Q: What does DFT (r2SCAN) give for SnO2 (P42/mnm) with W on 3.12% of the Sn sites (8.6×10²⁰ cm⁻³) (periodic array of neutral dopants, at the undoped r2SCAN lattice, no spin-orbit coupling) (remark: not checked against measurements)?
A: The calculated mean energy of the majority-spin impurity band in the gap (above the valence band edge) is 1.57 eV, the calculated bottom of the majority-spin impurity band in the gap (above the valence band edge) is 1.55 eV, the calculated top of the majority-spin impurity band in the gap (above the valence band edge) is 1.59 eV, the filling of the majority-spin impurity band in the gap is 100 %, the share on W of the majority-spin impurity band in the gap is 70 % and the share on W's neighbors of the majority-spin impurity band in the gap is 8 %.

Task: estimate the hybrid DFT (HSE06) result for Ag on Si's site in alpha-quartz SiO2 [P3221] (remark: less sure for a partly filled d or f shell; the host's gap may be too narrow).
Answer: transition level above valence band (-2/-3) 6.57 eV and transition level below conduction band (-2/-3) 1.26 eV